Calculated properties

HfSiO4/NbTi interface by r2SCAN (remark: a learned potential made the glass) => vacuum WF of the gate electrode with the dielectric removed 3.529 eV, unrelaxed work of separation 3.165 J/m2
ZrO2/largely disordered AlTl interface, with 7 interfacial O atoms per nm² by r2SCAN (remark: a learned potential made the glass) => vacuum WF of the gate electrode with the dielectric removed 4.841 eV
Al2O3/Bi3Sc interface by r2SCAN (remark: a learned potential made the glass) => vacuum WF of the gate electrode with the dielectric removed 3.633 eV, unrelaxed work of separation 0.982 J/m2